First-principles data

MgAlO(PO$_4$) (space group No. 14), (010) surface plane, top layer O, then O and AlO, from the bulk band edges / hybrid DFT (HSE06) / electron affinity (EA): 2.3 eV
Sr$_3$In$_2$P$_4$ (space group No. 58), self-trapped hole polaron / r²SCAN+rVV10 (remark: no self-trapped carrier was found) / energy gain of the trapped state over the delocalized state: 0.00 eV
Y2CdGe2 (space group P4/mbm), (110) surface, ending in half a plane of Cd over Y / DFT (r2SCAN) / isotropic part of the surface stress tensor (positive for tension): 1.1 N/m
KAuF6 (space group R-3m), (01-12) surface, ending in F over 2 F, from the bulk band edges / DFT (r2SCAN) / electron affinity (EA): 6.7 eV
Cu2MgSiSe4 (space group Pmn21), Al on Mg's site / r²SCAN with HSE06 band edges / spectral width of the emission at T = 300 K (h⁺ capture, initial q = 0): 0.26 eV
HfGe$_2$F$_8$ (space group No. 12), (001) surface plane, top layer Ge, then F, from the bulk band edges / r²SCAN+rVV10 / electron affinity (EA): 2.1 eV
Sr$_2$InTaO$_6$ (space group No. 12), (11$\bar{1}$) surface plane, top layer Sr$_{0.5}$O$_{0.5}$ (out of Sr$_2$O$_2$), then O, from the bulk band edges / DFT (r2SCAN) / electron affinity (EA): 0.7 eV
MgCdZn2Te4 (space group I-42m) / r²SCAN+rVV10 / energy above the hull (EAH): 17 meV/atom / energy of cohesion: 2.70 eV per atom / density ρ: 5.22 g/cc / formation energy per atom including spin-orbit coupling: -0.628 eV per atom
Ba2MgGa3Al4 (space group P-4m2), (001) surface, ending in half a plane of Ba over Al / DFT (r2SCAN) / work function: 2.1 eV
Sn$_2$O$_3$ (space group No. 12), (10$\bar{1}$) surface plane, top layer O, then SnO, from the bulk band edges / hybrid DFT (HSE06) / VBM depth below vacuum: 5.7 eV
Mo$_x$W$_{1-x}$O$_3$ (x = 0.5) (space group No. 14), statistically disordered mixed crystal / DFT (r2SCAN) / mixing energy: 3.8 meV/atom / enthalpic interaction parameter: 0.062 eV per shared site / density ρ: 5.83 g/cc / V/V$_{Vegard}$ − 1: -0.3 %
MgCdSi$_2$As$_4$ (space group No. 82), C$_{As}$ defect, optimal growth conditions for forming the defect / r²SCAN with HSE06 band edges / defect formation energy E^f for a mid-gap Fermi level: 2.12 eV
Hf$_2$ZrPt$_4$Sb$_4$ (space group No. 121), O$_{Sb}$ defect, 4c position, (x, y, z) = (0, 0.5, 0), growth chemical potentials minimizing the defect's E$_{form}$ / r²SCAN with HSE06 band edges (remark: further charges may be stable) / E$_f$(q = +1, E$_F$ = E$_{VBM}$): 5.41 eV / E$_f$(q = 0, E$_F$ = E$_{VBM}$): 5.38 eV / E$_f$(q = -1, E$_F$ = E$_{VBM}$): 6.06 eV / E$_f$(q = -2, E$_F$ = E$_{VBM}$): 7.17 eV
Ni$_3$PdSi$_4$ (space group No. 25), (010) surface plane, top layer PdSi, then NiSi / DFT (r2SCAN) / work function: 4.8 eV
CaGa2As2 (space group R-3m), O on As's site / hybrid DFT (HSE06) / charge-state transition level (0/1-) referenced to the VBM: 0.00 eV / charge-state transition level (0/1-) under the CBM: 0.40 eV / charge-state transition level (1-/2-) referenced to the VBM: 0.02 eV / charge-state transition level (1-/2-) under the CBM: 0.37 eV / charge-state transition level (2-/3-) referenced to the VBM: 0.05 eV / charge-state transition level (2-/3-) under the CBM: 0.34 eV
Al$_2$CS (space group No. 122), (101) surface plane, top layer a half layer of S, then Al, from the bulk band edges / DFT (r2SCAN) / VBM depth below vacuum: 6.2 eV
GaV3O8 (space group Cm), (010) surface, ending in GaV3O8 over GaV3O8 / r²SCAN+U / surface energy γ: 0.8 J m-2
ScSbTe$_3$ (space group No. 62), F$_{Te}$ defect, 4c position, (x, y, z) = (0.49, 0.25, 0.62), growth chemical potentials minimizing the defect's E$_{form}$ / r²SCAN+rVV10 with HSE06 band edges / defect formation energy E^f for a mid-gap Fermi level: 1.20 eV
Sr$_2$GaSiP (space group No. 11), V$_{Ga}$ defect / r²SCAN+rVV10 with HSE06 band edges / charge-state transition level (1+/0) referenced to the VBM: 0.43 eV / charge-state transition level (1+/0) under the CBM: 0.01 eV
Nd(SO4)(OH) (space group P21/c), H vacancy, in the growth that favours it most / r²SCAN with HSE06 band edges / defect formation energy E^f for a mid-gap Fermi level: 0.24 eV
SrGa$_2$O$_4$ (space group No. 4), V$_{O}$ defect, Wyckoff position 2a at (0.43, 0.17, 0.26), chemical potentials most favourable to the defect / r²SCAN with HSE06 band edges (remark: further charges may be stable) / defect formation energy E^f for a mid-gap Fermi level: 0.69 eV
bixbyite In$_2$O$_3$ (space group No. 206), (Si$_{In}$ + O$_{i}$) complex / DFT (r2SCAN) / E$_{bind}$ for (Si$_{In}$-O$_{i}$)$^{3+}$ formed from Si$_{In}^{1+}$ + O$_{i}^{2+}$ (positive if bound): 0.18 eV / E$_{bind}$ for (Si$_{In}$-O$_{i}$)$^{2+}$ formed from Si$_{In}^{1+}$ + O$_{i}^{1+}$ (positive if bound): 0.54 eV / E$_{bind}$ for (Si$_{In}$-O$_{i}$)$^{1+}$ formed from Si$_{In}^{1+}$ + O$_{i}^{0}$ (positive if bound): 0.86 eV / E$_{bind}$ for (Si$_{In}$-O$_{i}$)$^{1-}$ formed from Si$_{In}^{1+}$ + O$_{i}^{2-}$ (positive if bound): 1.23 eV
alpha-quartz SiO$_2$, (C$_{Si}$ + Cu$_{i}$) complex / DFT (r2SCAN) (remark: the host may rearrange around C_Si–Cu_i(-1); C_Si–Cu_i can rearrange into a lower defect; the host may rearrange around Cu_i(-1)) / E$_{bind}$ for (C$_{Si}$-Cu$_{i}$)$^{1-}$ formed from C$_{Si}^{0}$ + Cu$_{i}^{1-}$ (positive if bound): 2.08 eV
apatite-type Ba$_5$V$_3$O$_{12}$F, F$_{O}$ defect, 12i site at (0.09, 0.35, 0.58), under the growth conditions most favorable for the defect / r²SCAN with HSE06 band edges (remark: further charges may be stable) / E$_f$(q = +1, E$_F$ = E$_{VBM}$): -2.64 eV / E$_f$(q = 0, E$_F$ = E$_{VBM}$): 1.19 eV